DFT results

beta-indium monoselenide in P6<sub>3</sub>/mmc; optB88-vdW; V/N 31 Å^3/atom
Ga<sub>3</sub>PdIr<sub>2</sub> in P4/mmm; DFT-PBEsol; formation energy -0.5 eV atom⁻¹
Pt<sub>3</sub>AlMo<sub>4</sub> in Amm2; DFT (LDA) (remark: doubtful: it includes the strain energy of another functional's geometry); formation energy -0.3 eV atom⁻¹
Mg<sub>3</sub>CaSi<sub>2</sub> in Pn-3m; DFT-r2SCAN; V/N 24 Å^3/atom